4H-SiC, Ti_i center, 4H polytype, charge +2, 2 unpaired electrons, no free-carrier scattering, 1e20 defects/cm³; HSE06 (partly with r²SCAN force constants) + T-matrix and Boltzmann transport (remark: the same calculation in r2SCAN missed its lab check on dopants that give free carriers; the defect's scattering is probably a little low; leaves out scattering by the defect's spin or reorientation; from a small supercell, whose images affect the defect strongly); average inverse relaxation time for phonon-defect scattering at 2 THz (force-constant change ΔK only) 0.066 ns⁻¹; average inverse relaxation time for phonon-defect scattering at 3 THz (force-constant change ΔK only) 0.39 ns⁻¹; average inverse relaxation time for phonon-defect scattering at 4 THz (force-constant change ΔK only) 1.4 ns⁻¹; average inverse relaxation time for phonon-defect scattering at 6 THz (force-constant change ΔK only) 16 ns⁻¹; average inverse relaxation time for phonon-defect scattering at 8 THz (force-constant change ΔK only) 110 ns⁻¹; average inverse relaxation time for phonon-defect scattering at 12 THz (force-constant change ΔK only) 170 ns⁻¹
rhombohedral GaInZnO4 (#160), vanadium incorporated on the gallium sublattice, modeled as ordered, q = +2 defects at 1E20/cm³, no phonon scattering by electrons or holes; PBEsol (partly with r²SCAN force constants) + T-matrix and Boltzmann transport (remark: the same calculation in r2SCAN missed its lab check on dopants that give free carriers; the defect's scattering is probably a little low; the real, disordered material conducts heat much less well); average inverse relaxation time for phonon-defect scattering at 0.5 THz (force-constant change ΔK only) 0.011 ns⁻¹
alpha-Ga2O3, Zn_Ga center, defect conc. 1E20/cm3, q = +1, 2 unpaired e⁻, excl. free-carrier scattering; r²SCAN + T-matrix and Boltzmann transport (remark: this method missed its lab check on dopants that give free carriers; the defect's scattering is probably a little low; leaves out scattering by the defect's spin or reorientation; the change in the bonds probably reaches beyond the atoms calculated; sensitive to a small gap between the defect's levels); average inverse relaxation time for phonon-defect scattering at 1.5 THz (force-constant change ΔK only) 1.0 ns⁻¹; average inverse relaxation time for phonon-defect scattering at 2 THz (force-constant change ΔK only) 3.2 ns⁻¹; average inverse relaxation time for phonon-defect scattering at 3 THz (force-constant change ΔK only) 25 ns⁻¹; average inverse relaxation time for phonon-defect scattering at 4 THz (force-constant change ΔK only) 58 ns⁻¹; average inverse relaxation time for phonon-defect scattering at 6 THz (force-constant change ΔK only) 50 ns⁻¹; average inverse relaxation time for phonon-defect scattering at 8 THz (force-constant change ΔK only) 130 ns⁻¹
zincblende GaAs, Mn_i center, defect conc. 1E20/cm3, q = +2, 5 unpaired e⁻, excl. free-carrier scattering; PBEsol (partly with r²SCAN force constants) + T-matrix and Boltzmann transport (remark: the same calculation in r2SCAN missed its lab check on dopants that give free carriers; the defect's scattering is probably a little low; leaves out scattering by the defect's spin or reorientation); average inverse relaxation time for phonon-defect scattering at 0.5 THz (force-constant change ΔK only) 0.0040 ns⁻¹; average inverse relaxation time for phonon-defect scattering at 1 THz (force-constant change ΔK only) 0.090 ns⁻¹; average inverse relaxation time for phonon-defect scattering at 1.5 THz (force-constant change ΔK only) 2.5 ns⁻¹; average inverse relaxation time for phonon-defect scattering at 2 THz (force-constant change ΔK only) 28 ns⁻¹; average inverse relaxation time for phonon-defect scattering at 3 THz (force-constant change ΔK only) 41 ns⁻¹; average inverse relaxation time for phonon-defect scattering at 4 THz (force-constant change ΔK only) 66 ns⁻¹